Computed values

compound; case; theory; remark; Arrhenius parameter E_a of molecular desorption at 250 °C [eV]; log10 of the rate constant for non-dissociative desorption in s⁻¹ at 150 °C; log10 of the rate constant for non-dissociative desorption in s⁻¹ at 250 °C; log10 of the rate constant for non-dissociative desorption in s⁻¹ at 350 °C
SiOCH model surface of methylated a-SiO2 (2.8 Si-CH3/nm², 1.4 OH/nm²); "bis(ethylcyclopentadienyl)ruthenium adsorbed on a full inhibitor layer of tris(dimethylamino)(methyl)silane (bound by SiMe(NMe2)3 + H* → SiC5H15N2* + C2H7N; 0.7 per nm²), slab cell with a surface area of 1.45 nm²"; transition-state theory on optB88-vdW//r2SCAN+rVV10; "not checked against measurements; one patch of a glass that a learned potential made; the slab may have a lower form; with estimated vibrations"; 0.81; 8.6; 10.5; 11.7